We ran RPBE ΔSCF on r²SCAN+rVV10 geometries on a surface Ir atom (bonded to 9 Ir, and to C of the adsorbate; 1.1 Å below the adsorbate-free surface's top heavy atom) beside intact adsorbed hexafluorobutadiene on O-covered Ir(111) (0.25 ML, fcc sites, 2×2) (0.98 nm⁻² coverage) (remark: its lab check passed, but had no case like this; at best metastable, as a reacted form is lower; a bond of the surface opens) and found that its iridium 4f7/2 electron binding energy below the Fermi level after calibration against a single experimental peak is 60.44 eV and its binding energy offset of the iridium 4f7/2 photoemission peak from the substrate's own peak is -0.37 eV.